Ga-for-Ta substitution in amorphous TaB2, avg. over sites | r²SCAN (remark: not checked against measurements; a learned potential made the glass; sites were chosen for an easy hop of the host's atom) | energy barrier for hopping into an adjacent Ta vacancy 0.29 eV
Be on Ta's site in amorphous Ta50Si20N30, mean over sites | PBEsol on r²SCAN geometries (remark: not checked against measurements; a learned potential made the glass; some hops end in hardly any well; sites were chosen for an easy hop of the host's atom) | energy barrier for hopping into an adjacent Ta vacancy 0.66 eV
Sn-for-Ta substitution in amorphous TaB2, avg. over sites | r²SCAN (remark: not checked against measurements; a learned potential made the glass; some hops end in hardly any well; only 2 sites gave a value; sites were chosen for an easy hop of the host's atom) | energy barrier for hopping into an adjacent Ta vacancy 0.91 eV | activation energy of the vacancy hop relative to that of Ta itself (difference in barriers minus vacancy binding) -2.10 eV
B-for-Ta substitution in amorphous Ta75Si25, avg. over sites | RPBE on r²SCAN geometries (remark: not checked against measurements; a learned potential made the glass; sites were chosen for an easy hop of the host's atom) | energy barrier for hopping into an adjacent Ta vacancy 0.96 eV
Pt on Ta's site in amorphous TaC, mean over sites | RPBE on r²SCAN geometries (remark: not checked against measurements; a learned potential made the glass; other atoms move most in some hops; some hops don't start from their lowest state; sites were chosen for an easy hop of the host's atom) | energy barrier for hopping into an adjacent Ta vacancy 0.49 eV
B on Ta's site in amorphous Ta50N32O18, mean over sites | PBEsol on r²SCAN geometries (remark: not checked against measurements; a learned potential made the glass; only 2 sites gave a value; sites were chosen for an easy hop of the host's atom) | energy barrier for hopping into an adjacent Ta vacancy 1.33 eV
Ge-for-Ta substitution in amorphous Ta50Si20N30, avg. over sites | RPBE on r²SCAN geometries (remark: not checked against measurements; a learned potential made the glass; only 2 sites gave a value; sites were chosen for an easy hop of the host's atom) | energy barrier for hopping into an adjacent Ta vacancy 0.75 eV